| Crystal | Symmetry | System | Method | Remark | Result |
|---|---|---|---|---|---|
| monoclinic ZrO2(-111), hydroxylated (4.5 bridging OH per nm²) | - | reaction O-[C4H12NSi]* + Ru(EtCp)2 → O-Ru(EtCp)* + [C4H12NSi]EtCp* (Ru(EtCp)2 = bis(ethylcyclopentadienyl)ruthenium) at a full inhibitor layer of bis(dimethylamino)dimethylsilane (bound by SiMe2(NMe2)2 + H* → SiC4H12N* + C2H7N; 2.3 per nm²), less one molecule per cell,, surface cell area 1.33 nm², p = 10 Pa | transition-state theory on r²SCAN+rVV10 | not checked against measurements; from a constrained structure, not a true saddle; with estimated vibrations | log10(A / s⁻¹) for the reaction from the adsorbed state at 250 °C 12.5; log10 of the surface reaction rate constant relative to the adsorbed state, k in s⁻¹, T = 250 °C -53.2 |
| elementary step H2O* + I* → HI* + OH* on Ir(111) | - | - | harmonic transition-state theory on r²SCAN+rVV10//rev-vdW-DF2 | the same calculation in rev-vdW-DF2 missed its lab check on barriers | log10 k_fwd (s⁻¹ per site, unit coverages) at 200 °C -10.7; log10 k_fwd (s⁻¹ per site, unit coverages) at 300 °C -6.8; log10 k_fwd (s⁻¹ per site, unit coverages) at 400 °C -4.0; log10 of the backward rate constant in site⁻¹ s⁻¹ at 300 °C and unit coverages 11.6 |
| w-Al0.75Sc0.25N with Zn at 12.5% of the metal sites and charge-balancing vacancies at 4.17% of the N sites | - | unstressed, disorder represented by a single Al30Sc12Zn6N46 quasirandom cell | DFT (r2SCAN) | - | longitudinal wave velocity along the c axis at constant electric displacement 8.30 km/s |
| baddeleyite-type HfO2 | - | Mg_{Hf}, total spin moment of 0 μB in the 0 charge state and 1 μB in the -1 charge state | hybrid DFT (HSE06) | one charge is never the lowest (negative U); the carrier changes its orbital on the way; one vibration describes it poorly; the host also self-traps holes; such barriers missed their lab check, and real ones can be far lower | hole capture barrier Eb (classical, CCD, initial charge state q = -1) 0.57 eV |
| amorphous oxide with a metal composition of In:Ga:Zn = 5:1:3 | - | Zn atom (neighbours O at 1.91, 1.96 and 1.96 Å; nearest metal Ga at 2.84 Å; 1.73 Å from the defect) at an O vacancy (charge +1; the missing O was bonded to 1 In, 1 Ga and 1 Zn; nearest metals Ga at 1.6 Å, Zn at 1.7 Å, In at 2.3 Å, Zn at 3.4 Å and In at 3.5 Å) | DFT (r2SCAN) | not checked against measurements; a learned potential made the glass; it may ionize in a larger cell; the isotropic part lacks core polarization; this form is never the stable one in HSE06 | isotropic HFCC of ⁶⁷Zn 118 MHz; principal value of A(⁶⁷Zn) with the smallest magnitude 107 MHz; principal value of A(⁶⁷Zn) with the second-largest magnitude 111 MHz; largest-magnitude principal component of the zinc-67 hyperfine interaction 135 MHz |
| the gas-phase reaction SiCl(CH3)3 + B(OH)(OSiH3)2 → Si(CH3)3(OB(OSiH3)2) + HCl | - | second reactant: a molecular model of boron's hydroxyl; surface modeled: silica | transition-state theory with Eckart tunneling on ωB97M-V//ωB97X-D3(BJ) | not checked against measurements | decadic logarithm of the reaction rate constant in cm³ per molecule per second at 100 °C in the high-pressure limit -32.2; decadic logarithm of the reaction rate constant in cm³ per molecule per second at 200 °C in the high-pressure limit -28.7; decadic logarithm of the reaction rate constant in cm³ per molecule per second at 300 °C in the high-pressure limit -26.4; decadic logarithm of the reaction rate constant in cm³ per molecule per second at 400 °C in the high-pressure limit -24.7 |
| amorphous InGaZn4O7 with an amorphous Al2O3 overlayer | - | O atom (bonded to 1 H at 0.97 Å and 2 Al at 1.87 to 1.88 Å; bonded to the added H; 2.7 Å into the amorphous Al2O3 from the interface) at an O vacancy with added 2 H (charge +4; 1.6 Å into the amorphous Al2O3 from the interface) in a stack | HSE06 ΔSCF | atoms' shifts narrowly missed their lab check; one small model of the interface; includes a wider rearrangement of the stack; atoms move off their sites; the passivant doesn't stay bonded at the defect | O 1s chemical shift relative to the same atom in the absence of the defect 2.98 eV |
| monoclinic (P21/c) ZrO2 with In on 6.25% of the cation sites and compensating vacancies on 1.56% of the O sites | - | stress-free, one quasi-random Zr30In2O63 cell | DFT (PBEsol) | not checked against measurements | mean optical dielectric constant 5.25 |
| CH3NCCH2 adsorbed on Si-terminated IrSi(011) (axes b < a < c) | - | - | r²SCAN+rVV10//rev-vdW-DF2 | the same calculation in rev-vdW-DF2 missed its lab check on binding energies | ΔG of adsorption at 200 °C and a pressure of 10 Pa, harmonic adsorbate model -1.59 eV; ΔG of adsorption at 300 °C and a pressure of 10 Pa, harmonic adsorbate model -1.29 eV; ΔG of adsorption at 400 °C and a pressure of 10 Pa, harmonic adsorbate model -0.99 eV |
| a-SiCN:H with 39 at.% H (modeled as Si36N22C28H54) | - | reaction Si-CH3 + CH3OH → Si-OCH3 + CH4 of one molecule with one Si-CH3 bond, site selected as typical, Si–C distance 1.86 Å, first shell of 3 N and 1 C for the attacked Si, 3 H and 1 Si for the leaving C, Si–C–neighbor angles 109°, 112°, 113° | r²SCAN+rVV10 | barely checked against measurements; the glass is a bond-switching model; probably about 0.2 eV too low, to judge by coupled cluster on molecules | transition state energy ETS (referenced to the free gas and pristine glass) 1.72 eV; reaction barrier measured from the molecule's most stable state beside the bond 2.32 eV |
| Si2Ti | Fddd, no. 70 | O substituting for Si in an off-center position, cell axes in order of increasing length a, b, c | PBEsol + defect scattering theory | not checked against measurements | Δρ0,avg/c in the dilute limit 30.6 μΩ cm per at.% |
| water attack on B(OH)F–OSi(OH)3 with B–O bond rupture in the aqueous phase (molecular model of borosilicate glass) | - | +3 explicit H2O, pure H2O, associative | ωB97M-V/C-PCM//B3LYP-D4 | this method missed its lab check | Gibbs free energy of the product complex relative to the separated reactants at 25 °C 16.0 kJ/mol |